{"formula": "amorphous oxide of Ga and Zn in the atomic ratio 2:1", "case": "O atom (bonded to 2 Ga and 1 Zn; 2.75 Å from the defect) at an O vacancy (charge 0; the missing O was bonded to 2 Ga and 1 Zn; nearest metals Ga at 1.5 Å, Ga at 1.6 Å, Zn at 1.6 Å, Zn at 3.7 Å and Ga at 3.8 Å)", "xc": "r2SCAN meta-GGA", "remark": "not checked against measurements; a learned potential made the glass; with the core hole its sign may differ", "initial-state O 1s core-level shift (CLS) from the mean O binding energy in the defect-free film [eV]": -0.16, "initial-state O 1s core-level shift (CLS) from the same atom's binding energy in the pristine structure [eV]": 0.15}